Computed values

formula & symmetry & system & theory & remark & result \\
\hline
bare (111)-oriented iridium surface & - & C atom (bonded to H and 2 C, and to Ir of the surface; one of 2 alike) of intact adsorbed Pt(MeCp)Me3, θ = 0.98 nm⁻² & PBEsol ΔSCF on r2SCAN+rVV10 geometries & its lab check passed, but had no case like this & BE(C 1s) relative to the Fermi edge with single-line experimental calibration 284.04 eV \\
the gas-phase ligand exchange MoCl4 + Zn(C2H5)2 → Mo(C2H5)Cl3 + Zn(C2H5)Cl & - & - & transition-state theory with Eckart tunneling on PBE0-D3(BJ)//ωB97X-D3(BJ) & not checked against measurements; a lower saddle may exist; overstated, as the saddle lies below the reactants & log10 k_HPL at 100 °C (k in cm³/molecule/s) -14.5; log10 k_HPL at 200 °C (k in cm³/molecule/s) -14.7; log10 k_HPL at 300 °C (k in cm³/molecule/s) -14.8; log10 k_HPL at 400 °C (k in cm³/molecule/s) -14.8 \\
hydroxylated m-ZrO2(-111) with 4.5 bridging OH/nm² & - & reaction MoO2Cl2 → MoO2Cl* + Cl*, at a gas pressure of 10 Pa, in a 1.33 nm² simulation cell & transition-state theory on optB88-vdW//r2SCAN+rVV10 & r2SCAN+rVV10 missed its lab check on sticking probabilities; includes a rearrangement of the surface; other bonds change too; with estimated vibrations & decadic logarithm of the rate coefficient in s⁻¹ for reaction out of the adsorbed state at 250 °C 7.9 \\
NiAl & Pm-3m & - & PBEsol + defect scattering theory & not checked against measurements & Δρ_0 per at.% excess Ni, Ni_Al antisite-compensated, dilute limit 3.58 μΩ-cm; residual resistivity per at.% excess Al in the dilute limit, with Ni vacancies as the compensating defect 7.84 μΩ-cm \\
TiTaN2 & I41/amd & neutral N vacancy, an ordered alloy & RPBE on r2SCAN geometries & not checked against measurements & E_f (N2 reference) 1.51 eV \\
WO2F(a) → WO2(a) + F(a) on the W(110) facet & - & - & harmonic transition-state theory on RPBE//rev-vdW-DF2 & - & log₁₀ of the forward rate constant k_f (s⁻¹) at 200 °C -2.0; log₁₀ of the forward rate constant k_f (s⁻¹) at 300 °C 0.5; log₁₀ of the forward rate constant k_f (s⁻¹) at 400 °C 2.3; log10 of the reverse rate constant in s⁻¹ at 300 °C, per site at unit coverages 2.1 \\
N2H4* → 2 NH2* step on Mo(110) bearing an adlayer of 7.1 NH/nm² & - & 1.12 nm² surface supercell & optB88-vdW//rev-vdW-DF2 & not checked against measurements; the layer has a lower arrangement that the search missed; the search may have missed a lower arrangement of the layer & ΔE of reaction with adsorbates at infinite separation -2.93 eV \\
a-In–Ga–Zn–O with cation ratio In:Ga:Zn = 1:1:4 & - & Zn atom (bonded to 4 O and 1 H; to 4 O without the defect; 2.04 Å from the defect) at an O vacancy holding one H (charge -1; as H on metal; the missing O was bonded to 1 In and 3 Zn; nearest metals Ga at 1.5 Å, In at 1.8 Å, Zn at 2.5 Å, Zn at 2.6 Å and Zn at 3.3 Å) & HSE06 on r2SCAN geometries & such values missed their lab check; a learned potential made the glass; metals trap two of the electrons, and in HSE06 such forms are almost never as stable as charge +1 & ⁶⁷Zn C_Q 19.5 MHz \\
a-In–Ga–Zn–O with cation ratio In:Ga:Zn = 1:1:2 & - & O atom (bonded to 2 Ga and 1 Zn; to 2 Ga and 2 Zn without the defect; 3.68 Å from the defect) at an O vacancy holding one H (charge +1; as H on metal; the missing O was bonded to 1 In and 2 Zn; nearest metals Zn at 1.8 Å, In at 2.0 Å, Zn at 2.8 Å, Zn at 2.9 Å and Zn at 3.0 Å) & DFT (r2SCAN) & not checked against measurements; a learned potential made the glass; without the cell's charged background, about 0.2 eV higher per unit of positive charge; with the core hole its sign may differ & O 1s BE shift (initial state only) vs. mean O BE of the defect-free film 0.13 eV; initial-state ΔBE(O 1s) vs. the same atom without the defect -0.19 eV \\
a-In–Ga–Zn–O with cation ratio In:Ga:Zn = 2:1:1 & - & O atom (neighbours Zn at 1.90 Å (which has 4 O), In at 2.09 Å (6 O), In at 2.15 Å (7 O)), non-defective cell, melt-quench realization 2, spectrum broadened by 1 eV, photon energies calibrated using the experimental ZnO peak & LAK with a full core hole on r2SCAN geometries & such values missed their lab check; a learned potential made the glass & energy position of peak 5 of 5 in the O K-edge X-ray absorption near-edge structure 546.3 eV \\
Pca2_1 HfO2 (011) slab in vacuum (8 cation layers) & - & spontaneous polarization along c, (1×2) supercell, 1 O²⁻/74 Å² shifted from the − face to the + face & r2SCAN+rVV10 & not checked against measurements & mean cation–anion bond length in cation layer 1 (numbered from the positively polarized face) 2.069 Å; mean cation–anion bond length in cation layer 2 (numbered from the positively polarized face) 2.144 Å; mean cation–anion bond length in cation layer 3 (numbered from the positively polarized face) 2.143 Å; mean cation–anion bond length in cation layer 4 (numbered from the positively polarized face) 2.136 Å; mean cation–anion bond length in cation layer 5 (numbered from the positively polarized face) 2.130 Å; mean cation–anion bond length in cation layer 6 (numbered from the positively polarized face) 2.127 Å \\
bare (111)-oriented copper surface & - & C atom (in C3H11AlN; bonded to 3 H and N; one of 3 alike) of reacted AlH3(NMe3) (split into C3H11AlN (on Cu) and H (on Cu)), θ = 1.14 nm⁻² & r2SCAN on r2SCAN+rVV10 geometries & other products may be lower & initial-state Bader charge of C (no core hole) 0.25 e; initial-state C 1s CLS range over like atoms (max − min) 0.28 eV \\
amorphous In-Zn mixed oxide with a molar In-to-Zn ratio of 1:3 & - & Zn atom (bonded to 4 O; 3.63 Å from the defect) at an O vacancy holding one H (charge +1; as H on metal; the missing O was bonded to 3 In and 1 Zn; nearest metals Zn at 2.0 Å, In at 2.1 Å, In at 2.2 Å, In at 2.7 Å and Zn at 2.8 Å) & LAK on r2SCAN geometries & such values missed their lab check; a learned potential made the glass & ⁶⁷Zn C_Q 16.1 MHz \\
the gas-phase ion-pair formation e⁻ + BCl2(NH2) → BCl(NH2)⁺ + Cl⁻ + e⁻ & - & - & CCSD(T)//ωB97X-D3(BJ) & not checked against measurements & thermochemical threshold E_th(0 K) 8.48 eV \\
hydrogen-occupied oxygen vacancy (one H) in a-In-Ga-Zn-O, metal atomic ratio In:Ga:Zn = 4:2:3 & - & charge state -1, H bonded to Ga (1.73 Å) and Zn (1.75 Å), closest O 2.50 Å away from H & DFT (r2SCAN) & a learned potential made the glass; this method's wavenumbers just missed their lab check & harmonic ν_max of H 1383 cm^-1; net atomic charge of H from Bader analysis -0.50 e \\
[Fe(CN)(H2O)5]⁺ in aqueous solution & - & octahedral, quintet, ligand bound by 1 C; ligand, in any protonation state: cyanide & B3LYP-D4/C-PCM with no outer waters & - & O-H bond distance (most positive H) 0.971 Å; vibrational zero-point energy 335.7 kJ mol⁻¹; iron coordination number (CN) 6 \\
[Al(H2O)6]^3+ + H2P2O7^2- = [Al(H2P2O7)(H2O)5]^+ + H2O (aqueous) & - & ligand, in any protonation state: pyrophosphate & PBE0-D3(BJ)/SMD//B3LYP-D4 with 12 explicit outer waters & the same calculation in ωB97M-V/SMD missed its lab check; the method's mean absolute error on like measurements is 2.2 log units & log K for binding at 25 °C 3.8 \\
zinc-blende SiGe & F-43m & Cr in an interstitial position, ordered alloy, lowest-energy configuration for each charge state & DFT (r2SCAN) & not checked against measurements & principal value of the isotropic elastic dipole tensor, P, for q = +1 and E_F = E_VBM (positive = expansive) 5.7 eV \\
wurtzite-type Al0.67Sc0.33N with boron substituted on 16.7% of the cation sites & - & +2% biaxially strained (0001) film, disorder represented by a single Al24Sc16B8N48 SQS, concerted polarization flip through the flat-layered hexagonal structure & HSE06 on r2SCAN+rVV10 geometries & - & calculated band gap E_g (at the transition state) 2.63 eV \\
In2O3 (amorphous) & - & In atom (bonded to 5 O at 2.05 to 2.22 Å), pristine structure from quench run 1 & LAK on r2SCAN geometries & such values missed their lab check, which had only other elements; a learned potential made the glass & ¹¹⁵In NMR quadrupolar coupling parameter C_Q 157 MHz \\
N on O's site in amorphous Ga-Zn oxide (Ga:Zn = 1:2) & - & at an O site originally bonded to Ga at 1.87 Å, Zn at 1.99 Å, Zn at 2.20 Å, Zn at 2.21 Å & DFT (r2SCAN) & a learned potential made the glass; not checked against measurements, and a related check on crystals missed; a single hole may be bound too weakly; one site in one model & (-/0) level's depth below the conduction band minimum 0.75 eV; (-/0) level relative to the valence band maximum 0.59 eV \\
gas-phase dissociative ionization e⁻ + C3H8 → iPr⁺ + H + 2 e⁻ & - & parent molecule: propane & B2GP-PLYP-D3(BJ)//ωB97X-D3(BJ) & this method's mean absolute error is over its lab check's limit & thermochemical threshold E_th(0 K) 11.39 eV \\
an adlayer of CH on Si/Ti-terminated C54-TiSi2(131) (axes a < b < c) & - & 1.11 nm² cell & optB88-vdW//rev-vdW-DF2 & not checked against measurements; the surface itself rearranges & mean formation energy per adsorbate at 10.9 per nm², against CH4(g) and H2(g) 1.23 eV \\
thermal ALD of NiSi2 on Si-terminated NiSi2(111) from Ni(iPr-dad)2, then SiHCl3, then H2 & - & doses: 10 Pa for 2 s then 100 Pa for 10 s then 100 Pa for 10 s, with 5 s purges, iPr-dad: 1,4-diisopropyl-1,4-diazabutadiene & a mean-field microkinetic model on rev-vdW-DF2 (worse than guessing on published processes) & this model missed its lab check; growth from the precursor alone may be false; the model has no sink for the precursor's carbon, so any that stays limits growth; some by-products' volatility is assumed; saturation is unsure, as dense layers rebuild the surface; no growth of NiSi2, with solid C favoured; that may be false, as this functional puts deposition too far uphill; not yet steady & net Ni gain per ALD cycle at a substrate temperature of 300 °C 0.054 atoms/nm²; net Si gain per ALD cycle at a substrate temperature of 300 °C 0.054 atoms/nm² \\